First-principles data

wurtzite SiC, interstitial carbon, growth conditions most conducive to defect formation
functional: r2SCAN with HSE06 band edges
formation energy with Fermi level in mid gap: 6.34 eV